When Be substituting for Mg in MgC2 (space group P42/mnm) (25% Be) is calculated with DFT-HSE06 (remark: doubtful: the cell's symmetry or starting geometry may have kept it from a lower structure), the calculated widest gap near the Fermi level is 3.560 eV and the calculated gap between filled and empty levels is 3.560 eV.